| Formula | Space group | Theory | Result |
|---|---|---|---|
| Zr5Pb3 | P63/mcm | DFT (r2SCAN) | imaginary part of the interband dielectric function at 0.5 eV 47; imaginary part of the interband dielectric function at 0.75 eV 29; imaginary part of the interband dielectric function at 1 eV 19; imaginary part of the interband dielectric function at 1.25 eV 22; imaginary part of the interband dielectric function at 1.5 eV 24; imaginary part of the interband dielectric function at 2 eV 20 |
| intermetallic Pd$_2$Pt$_5$Al | #139 | DFT (r2SCAN) | imaginary part of the interband dielectric function at 0.5 eV 96; imaginary part of the interband dielectric function at 0.75 eV 78; imaginary part of the interband dielectric function at 1 eV 76; imaginary part of the interband dielectric function at 1.25 eV 55; imaginary part of the interband dielectric function at 1.5 eV 42; imaginary part of the interband dielectric function at 2 eV 29 |
| lanthanum gold silicide (LaAuSi$_3$) | #107 | DFT (r2SCAN) | imaginary part of the interband dielectric function at 0.5 eV 35; imaginary part of the interband dielectric function at 0.75 eV 36; imaginary part of the interband dielectric function at 1 eV 36; imaginary part of the interband dielectric function at 1.25 eV 35; imaginary part of the interband dielectric function at 1.5 eV 32; imaginary part of the interband dielectric function at 2 eV 27 |
| Nd3Cu4Ge4 | Immm | DFT (r2SCAN) | imaginary part of the interband dielectric function at 3 eV 18; imaginary part of the interband dielectric function at 5 eV 9.3 |
| Pd2IrTe2 | Ibam | DFT (r2SCAN) | imaginary part of the interband dielectric function at 0.5 eV 53; imaginary part of the interband dielectric function at 0.75 eV 35; imaginary part of the interband dielectric function at 1 eV 22; imaginary part of the interband dielectric function at 1.25 eV 25; imaginary part of the interband dielectric function at 1.5 eV 24; imaginary part of the interband dielectric function at 2 eV 20 |
| intermetallic Ca$_2$PtIn | #38 | DFT (r2SCAN) | imaginary part of the interband dielectric function at 3 eV 6.4; imaginary part of the interband dielectric function at 5 eV 3.6 |
| intermetallic IrCu$_3$Zn | #11 | DFT (r2SCAN) | imaginary part of the interband dielectric function at 0.5 eV 92; imaginary part of the interband dielectric function at 0.75 eV 53; imaginary part of the interband dielectric function at 1 eV 41; imaginary part of the interband dielectric function at 1.25 eV 32; imaginary part of the interband dielectric function at 1.5 eV 26; imaginary part of the interband dielectric function at 2 eV 21 |
| Sr2Zn3In4Al | P-4m2 | DFT (r2SCAN) | imaginary part of the interband dielectric function at 0.5 eV 45; imaginary part of the interband dielectric function at 0.75 eV 23; imaginary part of the interband dielectric function at 1 eV 12; imaginary part of the interband dielectric function at 1.25 eV 12; imaginary part of the interband dielectric function at 1.5 eV 18; imaginary part of the interband dielectric function at 2 eV 24 |
| RhGaAl2 | Cmcm | DFT (r2SCAN) | imaginary part of the interband dielectric function at 3 eV 21; imaginary part of the interband dielectric function at 5 eV 11 |
| Pd8In2Bi | C2/m | DFT (r2SCAN) | imaginary part of the interband dielectric function at 3 eV 10; imaginary part of the interband dielectric function at 5 eV 6.2 |
| iridium platinum germanide (IrPtGe$_4$) | #141 | DFT (r2SCAN) | imaginary part of the interband dielectric function at 3 eV 14; imaginary part of the interband dielectric function at 5 eV 10 |
| Ni$_6$GeAs | #123 | DFT (r2SCAN) | imaginary part of the interband dielectric function at 3 eV 9.4; imaginary part of the interband dielectric function at 5 eV 9.5 |